Computed values

We ran r²SCAN on r²SCAN+rVV10 geometries on an unsupported (110) slab of rutile TiO₂ (space group P42/mnm) containing 6 cation layers (2×1 cell, bare, doped with 1 Ge for Ti per 38 Å² cell, dopants in the middle layers) (remark: not checked against measurements) and found that its solution energy (taking up rutile GeO2 and giving off rutile TiO2) is 0.299 eV per Ge and its absolute change in vacuum-level offset upon doping is 0.02 eV. We ran r²SCAN on r²SCAN+rVV10 geometries on an m-Hf₀.₅Zr₀.₅O₂ (111) slab in vacuum (P21/c, 6 cation layers) (Hf and Zr in alternate planes, bare, doped with 1 Ge for Hf per 49 Å² cell, dopants in the middle layers) (remark: not checked against measurements) and found that its Ge dopant formation energy with rutile GeO₂ as source and monoclinic HfO₂ as sink is 1.102 eV per Ge and its absolute change in vacuum-level offset upon doping is 0.21 eV.